{"formula": "CrN", "sg": "No. 139", "case": "pressure: 10 GPa", "xc": "r2SCAN", "magnetic moment [μB per atom]": 0.0}